Simulation summary

Co4PdPt4Ni4 in No. 87
functional: optPBE-vdW
density of states N(E) averaged over approximately EF ± 0.4 eV: 1.198 states/eV per atom
spin polarisation near the Fermi level: -55.37 %
maximum spin magnetic moment on a single atom: 1.790 μ_B

Hf5Fe4Pd in P4/mmm
functional: DFT (PBEsol)
lowest optical phonon frequency at Γ (imaginary shown as negative): 39.39 1/cm

Pd3Sn4 in No. 2
functional: HSE06 hybrid DFT
density of states N(E) averaged over approximately EF ± 0.4 eV: 0.319 states/eV per atom

CdIn8 in No. 139
functional: SevenNet-0 (machine-learned potential)
formation enthalpy: 0.01 eV per atom

MoRu5 in P-6m2, W substituting for Mo, 25% W
functional: HSE06 hybrid DFT
density of states N(E) averaged over approximately EF ± 0.4 eV: 0.703 states/eV per atom

Co2Sn3 in No. 194, (0001) surface, 18.9 Å film
functional: r2SCAN meta-GGA
E_vac − EF: 4.31 eV

TaMo2 in No. 164, neutral missing molybdenum atom (V_Mo) (next to 8 Mo), 36-atom cell, Mo-rich
functional: PET-MAD-S 1.6 (machine-learned potential)
ΔEf: 4.48 eV

CsLiHgF6 in No. 149, neutral lithium interstitial (Li_i), 27-atom cell
functional: optB88-vdW
remark: doubtful: the cells may differ in a second way, such as a distortion that only some of them made, so their differences needn't come from the stated change
density of states N(E) averaged over approximately EF ± 0.4 eV: 0.425 states/eV per atom

NbMnIrAl in No. 216, (1 1 0) surface, 8.6 Å film
functional: HSE06 hybrid DFT
remark: doubtful: it includes the strain energy of another functional's geometry
γ_surf: 1.68 J m-2

ScSiSe3, thallium dopant on a silicon site (Tl_Si) in a sheet, 1 in 8
functional: r2SCAN meta-GGA
EA: 5.35 eV

Nb2NiAl3 in No. 194, neutral missing aluminum atom (V_Al), 36-atom cell
functional: HSE06 hybrid DFT
density of states N(E) averaged over approximately EF ± 0.4 eV: 0.412 states/eV per atom

CaPd4Ge2 in No. 136, gold dopant on a palladium site (Au_Pd), 1 in 16
functional: r2SCAN meta-GGA
density of states N(E) averaged over approximately EF ± 0.4 eV: 0.439 states/eV per atom

CsNiI3 in No. 194
functional: DFT (PBEsol)
remark: not the ground state
maximum spin magnetic moment on a single atom: 1.232 μ_B

WFePt2 in I4/mmm
functional: r2SCAN meta-GGA
density of states N(E) averaged over approximately EF ± 0.2 eV: 0.687 states/eV per atom
mean carrier speed at the Fermi energy: 3.611 10⁵ m/s
spin polarisation near the Fermi level: -25.35 %
maximum spin magnetic moment on a single atom: 2.752 μ_B

K2TaSnO6 in No. 225, antimony dopant on a tin site (Sb_Sn), 1 in 4
functional: PET-MAD-S 1.6 (machine-learned potential)
energy of substitution: -1.32 eV

HfVN2 in No. 123
functional: r2SCAN meta-GGA
remark: doubtful: the cells may be in different spin or electronic states, so their differences needn't come from the stated change
formation energy referenced to the Fm-3m phases of HfN and VN: 62.41 meV/atom

Ba2SrSb2 in No. 164
functional: r2SCAN meta-GGA
lattice parameter a: 5.800 Å
c-axis lattice parameter: 7.394 Å

GaAl4As2Sb3 in No. 160
functional: DFT-LDA
remark: doubtful: it includes the strain energy of another functional's geometry
formation enthalpy: -0.27 eV per atom

Ru2Co3Ni2 in No. 8
functional: HISS
density of states N(E) averaged over approximately EF ± 0.4 eV: 0.293 states/eV per atom
spin polarisation near the Fermi level: -31.87 %
maximum spin magnetic moment on a single atom: 2.227 μ_B

GaSe in P-6m2, Rh substituting for Ga (site 1 of 2), 1 in 16
functional: optB88-vdW
remark: doubtful: it includes the strain energy of another functional's geometry
energy of substitution: 1.83 eV

HfZr3NbN5 in No. 160, neutral missing zirconium atom (V_Zr) (site 1 of 3), 30-atom cell
functional: HSE06 hybrid DFT
density of states N(E) averaged over approximately EF ± 0.4 eV: 0.269 states/eV per atom

Hf4C2AsS in P-6m2, (11-20) surface, 8.4 Å film
functional: DFT (PBEsol)
density of states N(E) averaged over approximately EF ± 0.2 eV: 0.439 states/eV per atom

La2YIn3Te6 in C2/m, (010) surface, 20.0 Å film
functional: DFT (PBEsol)
EA: 3.20 eV

TiV2Ru in F-43m, neutral V-on-Ti antisite, 32-atom cell
functional: DFT (PBEsol)
density of states N(E) averaged over approximately EF ± 0.4 eV: 1.093 states/eV per atom

RbGdTe4 in No. 125, bismuth dopant on a tellurium site (Bi_Te), 1 in 16
functional: HSE06 hybrid DFT
calculated width of the largest electronic gap close to EF: 0.217 eV
calculated E_LUMO − E_HOMO: 0.000 eV

Ti2WAl in P4/mmm, neutral Al vacancy, 32-atom cell
functional: MS-PBEl
density of states N(E) averaged over approximately EF ± 0.4 eV: 0.740 states/eV per atom

TiCrC in No. 160, (11-20) surface, 7.4 Å film
functional: MS-B86bl
E_vac − EF: 3.09 eV

SrLaCuTe3 in No. 63, magnesium dopant on a copper site (Mg_Cu), 1 in 6
functional: r2SCAN meta-GGA
lattice parameter a: 4.450 Å
unit cell dimension b: 14.67 Å
c-axis lattice parameter: 12.01 Å
mean dopant–neighbour distance over the 4 closest atoms: 2.769 Å
ΔV/V (per-atom volumes): 1.077 %

Mg2Hf2Pt4Sb3As in No. 5
functional: PET-OMAD-S (machine-learned potential)
formation enthalpy: -0.82 eV per atom

Co2AlSi2 in No. 164, iridium dopant on an aluminum site (Ir_Al), 1 in 6
functional: PET-OMAD-S (machine-learned potential)
energy of substitution: 1.87 eV

NbCu2Zn3 in No. 123
functional: MACE-MPA-0 (machine-learned potential)
remark: doubtful: it relaxed to a cell whose proportions differ from the given one's by over 8%
lowest optical phonon frequency at Γ (imaginary shown as negative): 95.46 1/cm

Sc3Zr3MnSb2 in No. 189, rhenium dopant on a manganese site (Re_Mn), 25% Re
functional: PBEsol+DMFT
largest long-lived d-shell local moment in the paramagnetic state: 1.336 μ_B
largest instantaneous d-shell moment m_inst: 2.415 μ_B